Simulation summary

| crystal | system | method | remark | result |
|---|---|---|---|---|
| amorphous ternary oxide containing indium and zinc in a mole ratio of 1 to 2 | Zn atom (neighbours O at 1.88, 1.96 and 2.02 Å; H at 1.68 Å; nearest metal Zn at 2.72 Å; 1.68 Å from the defect) at an O vacancy holding two H (charge +2; as one H on metal and a hydroxyl; the missing O was bonded to 1 In and 3 Zn; nearest metals Zn at 1.7 Å, In at 1.9 Å, Zn at 2.2 Å, Zn at 2.7 Å and In at 3.3 Å) | HSE06 ΔSCF on r2SCAN geometries | not checked against measurements; a learned potential made the glass; without the cell's charged background, about 0.2 eV higher per unit of positive charge | Zn 2p core-level binding energy shift relative to the Zn average in the defect-free film 0.70 eV |
| GaN | nearest-neighbor Zn_Ga–F_N pair, charge +1, atom: Zn with 3 N at 1.94 to 1.95 Å and 1 F at 2.43 Å, part of the defect | HSE06 ΔSCF on r2SCAN geometries | such values missed their lab check, which had only other elements | Zn 2p BE shift referenced to the zinc-on-gallium defect with charge -1 1.61 eV |